First-principles data

r2SCAN+rVV10 gives 1T-chromium diselenide a volume per atom of 20.3 Å³/atom.
r2SCAN+rVV10 gives TcLi₂F₆ (space group P4₂/mnm) a K_0 of 60 GPa.
r2SCAN+rVV10 gives Al₂Mg₂S₅ (space group P3̄m1) a volume per atom of 19.9 Å³/atom.
r2SCAN+rVV10 gives W₂VO₈ (space group C2/m) a mass per unit volume of 5.86 g cm⁻³, a signed distance to the hull of all other phases (positive above) of 127 meV per atom, an E_coh of 6.35 eV atom⁻¹ and a N(E_F) of 0.12 per eV per atom.
PBE0 predicts that yttrium aluminum monoclinic (space group P2₁/c) has a heat of formation of -3.56 eV atom⁻¹.
r2SCAN+rVV10 gives the (001) surface of Ba2HfTiO6 (space group P4mm) (remark: may be polar) a surface energy γ of 1.48 J/m².
DFT-r2SCAN predicts that PuPd8 (space group I4/mmm) has a computed energy band gap of 0.00 eV.
evGW0 predicts that HfMgN₂ (space group I4₁/amd) has a computed energy band gap of 2.02 eV.
DFT-r2SCAN gives SnZrCu₂ (space group P6₃/mmc) a mass per unit volume of 8.31 g cm⁻³, a signed distance to the hull of all other phases (positive above) of 15 meV per atom, an E_coh of 4.49 eV atom⁻¹ and a N(E_F) of 0.17 per eV per atom.
r2SCANh predicts that OsGa₇Cu₈O₁₆ (space group P1) (remark: the magnetic order is undecided) has a site magnetic moment (max.) of 0.20 μB, a J_s of 0.03 T and an E(lowest non-FM order) − E(FM) of 0.0 meV per magnetic atom.
r2SCAN, against HSE06's band edges gives a Cd_Tm center in thulium sesquisulfide (space group P2₁/m) (remark: 4f levels left out) an acceptor transition level relative to the valence band maximum of 0.25 eV and an ionization energy of the deepest defect level, measured from the nearer band edge of 0.25 eV.
the study of a defect in HSE06 (in r2SCAN+rVV10's lattice) predicts that a Znᵢ center in Cu₂Ba₂S₃ (space group C2/m) has an E_C − E_D (HSE06) of 1.13 eV and a HSE06-calculated depth ΔE of the deepest defect level from the closer of E_c and E_v of 0.46 eV.
DFT-r2SCAN gives a Hᵢ center in Pt₄Pd₄Nb (space group I4/mmm) a binding energy for single-H insertion of -0.13 eV, a volume change on inserting one H atom of 3.6 Å3 and a change in the cell's net magnetic moment due to a single hydrogen interstitial of 0.00 μB.
the study of a defect (r2SCAN+rVV10, against HSE06's band edges) gives a Li_Mg center in chalcopyrite MgGeSb₂ an energy of formation of the defect with the Fermi energy at the gap centre, in the growth limit that favours it of 0.51 eV.
r2SCAN+rVV10 gives Nb₃InO₉ (space group Cc) a heat of formation of -2.74 eV atom⁻¹.
r2SCAN+D4 predicts that Bi₂GeO₅ (space group Cmc2₁) has a shear modulus of 46 GPa and a modulus of elasticity in tension of 115 GPa.
r2SCAN+rVV10, against HSE06's band edges predicts that P on Te's site in MgCdTe2 (space group P-4m2) has an acceptor transition level relative to the valence band maximum of 0.47 eV and an ionization energy of the deepest defect level, measured from the nearer band edge of 0.47 eV.
a learned potential, in random cells that it relaxed and DFT didn't gives Cu3VSe4 (space group P-43m) (pair: Cu V) an ordering energy from a machine-learning potential, with cells relaxed by the potential rather than by DFT of 195 meV per atom.
DFT-r2SCAN gives a (112)-oriented surface of ZnCuCaGe₂ (space group I4̄m2) a work function Φ of 4.28 eV.
DFT-r2SCAN gives L12 InNi₃ a site magnetic moment (max.) of 0.37 μB, a J_s of 0.22 T, an absolute DOS spin polarization at E_F of 64 % and an E(lowest non-FM order) − E(FM) of 26 meV per magnetic atom.
DD-RSH-CAM gives CaB2C2 (space group I4/mcm) a computed DD-RSH-CAM band gap of 0.96 eV.
DFT-HSE06 gives Al5Sb3Te3 (space group P2221) a computed smallest direct gap of 1.63 eV and a bandgap calculated with spin–orbit coupling (SOC) of 1.46 eV.
DFT-r2SCAN gives Heusler GaZrNi₂ (no spin) a mass per unit volume of 8.30 g cm⁻³, an E_coh of 4.98 eV atom⁻¹ and a N(E_F) of 0.803 per eV per atom.
DFT-r2SCAN gives a (001)-oriented surface of Ta₁₆TlLi₁₅O₄₈ (space group P1̄) a surface energy γ of 0.40 J/m².
HSEsol predicts that CaCd8Zn7Te12Se4 (space group P1) has a computed energy band gap of 1.72 eV.
a calculation of effective masses (r2SCAN on HSE06's structure, without spin-orbit coupling) gives Be₂ZnBaO₄ (space group P6̄2c) a DOS effective mass of electrons m_de of 0.60 m₀, a hole DOS mass of 2.29 m₀, a mean hole effective mass m_h* of 1.53 m₀, a smallest splitting between the lowest and next conduction bands near the conduction band minimum of 0.25 eV, a smallest principal value of the conduction-band effective mass tensor of 0.49 m₀ and an electron effective mass in the heaviest direction of 1.01 m₀.
DFT-r2SCAN predicts that Mo₈Eu₄BaCs₃O₃₂ (space group F222) (remark: the magnetic order is undecided) has a magnetic moment per atom of 0.52 Bohr magnetons per atom.
r2SCAN+U predicts that CsFeF3 (space group C2/c) has a computed smallest direct gap of 3.38 eV and a bandgap calculated with spin–orbit coupling (SOC) of 3.35 eV.
a search for surface states (r2SCAN) predicts that calcio-olivine (C2S) has a computed extent of unoccupied surface states into the band gap of 0.90 eV, a computed extent of occupied surface states into the band gap of 0.26 eV and a computed portion of the bandgap spanned by surface states of 1.15 eV.
DFT-r2SCAN gives a (010)-oriented surface of LT-zirconium(IV) molybdate a surface energy γ of 0.61 J/m².
r2SCAN+rVV10 gives CuMgO2 (space group Cmme) a volume per atom of 9.3 Å³/atom.
r2SCAN+rVV10 predicts that GaSiO3 (space group P21) has a DOS effective mass of electrons m_de of 3.64 m₀, a hole DOS mass of 4.13 m₀, a smallest splitting between the lowest and next conduction bands near the conduction band minimum of 0.26 eV, a smallest principal value of the conduction-band effective mass tensor of 1.30 m₀, an electron effective mass in the heaviest direction of 7.01 m₀ and an absolute CBM offset between spin channels of 0.00 eV.